formula	system	theory	tensile stress at 0% strain [GPa]	tensile stress at 3% strain [GPa]	tensile stress at 6% strain [GPa]	tensile stress at 9% strain [GPa]	tensile stress at 12% strain [GPa]	tensile stress at 15% strain [GPa]
A1 (fcc) Cu as an ideal crystal	tensile test along the (001) normal at 0 K with fixed in-plane lattice parameters and no shear, slip prevented by using the smallest cell, tension taken as positive	RPBE	-0.1	4.0	7.7	10.8	13.3	15.3